Calculated properties

compound	space group	method	remark	result
tetragonal YAlO$_{2}$S	P4mm	HISS	doubtful	m$_{h}$* (harmonic average over directions) 0.783 m0
orthorhombic ordered In$_{0.5}$Al$_{0.5}$As$_{0.25}$Sb$_{0.75}$	Pmm2	TM	-	m$_{h}$* (harmonic average over directions) 0.128 m0
monoclinic barium bismuth oxyborate (BaBiBO$_{4}$)	C2/m	r²SCAN+D3(BJ)-ATM	doubtful	m$_{h}$* (harmonic average over directions) 2.871 m0
tetragonal Al$_{2}$SiSe	I$\bar{4}$2d	DFT (r2SCAN)	-	m$_{h}$* (harmonic average over directions) 0.565 m0; Voigt–Reuss–Hill shear modulus 36.26 GPa; Hill Young's modulus E$_{H}$ 91.92 GPa; C$_{11}$ 97.05 GPa; C$_{12}$ 51.85 GPa
AgHBrI	Pm	DFT (LDA)	doubtful	m$_{h}$* (harmonic average over directions) 0.501 m0
trigonal Ba$_{3}$TiZr$_{2}$O$_{9}$	P$\bar{3}$m1	DFT (r2SCAN)	doubtful	m$_{h}$* (harmonic average over directions) 1.261 m0
Cu2CdSiSeTe3	Cm	r²SCAN+SOC	-	m$_{h}$* (harmonic average over directions) 0.177 m0
rhombohedral CaSc$_{2}$ZrO$_{6}$	R3	DFT-PBEsol	-	m$_{h}$* (harmonic average over directions) 2.292 m0; Voigt–Reuss–Hill shear modulus 72.55 GPa; Hill Young's modulus E$_{H}$ 189.1 GPa; C$_{11}$ 292.3 GPa; C$_{12}$ 145.0 GPa
trigonal ordered Ba$_{0.5}$Sr$_{0.5}$CaOSe	P3m1	r²SCAN+D3(BJ)	-	m$_{h}$* (harmonic average over directions) 1.382 m0
tetragonal In$_{2}$S$_{2}$Te	I4$_{1}$md	DFT-PBEsol	doubtful	m$_{h}$* (harmonic average over directions) 2.150 m0
orthorhombic calcium metaborate (CaB$_{2}$O$_{4}$)	Cccm	HISS+SOC	doubtful	m$_{h}$* (harmonic average over directions) 1.260 m0
tetragonal BePbZnCdS$_{4}$	I$\bar{4}$	DFT (r2SCAN)	-	m$_{h}$* (harmonic average over directions) 0.537 m0; maximum zone-centre phonon frequency ω$_{max}$ of the modelled cell 495.2 cm⁻¹
monoclinic Sr$_{2}$SbSnP	P2$_{1}$/m	rMS-RPBEl	-	m$_{h}$* (harmonic average over directions) 1.703 m0
orthorhombic ordered CsLaZn$_{0.5}$Cd$_{0.5}$S$_{3}$	Amm2	DFT (r2SCAN)	doubtful	m$_{h}$* (harmonic average over directions) 0.949 m0
monoclinic TaCsOBr4	C2, no. 5	DFT-PBEsol	doubtful	m$_{h}$* (harmonic average over directions) 1.262 m0
Na4BaSr3As4	P-43m	hybrid DFT (HSE06)	doubtful	m$_{h}$* (harmonic average over directions) 1.506 m0